Computed values

## Hf2Zr3N4 (P-3m1)
SevenNet-0 (machine-learned potential) results
formation energy from the elements: -1.6 eV atom⁻¹

## TiAl2 (Cmmm), biaxially strained by -3% in the (100) plane
r2SCAN results
frequency of the lowest Γ-point optical mode (negative values denote imaginary frequencies): 222.0 cm⁻¹

## Ag2AuCu2 (Cm)
rev-vdW-DF2 results
DOS near EF (about ±0.4 eV): 0.283 states/eV per atom

## TaPd4 (I4/m)
HSE06 results
DOS near EF (about ±0.2 eV): 0.559 states/eV per atom